- ZrFeNi3Pd (#160): DFT-r2SCAN (remark: doubtful: the cell and its end members may not have kept one structure) energy of mixing ΔE_mix (reference states: ZrFeNi4 and ZrFePd4, both in space group F-43m) -4.665 meV/atom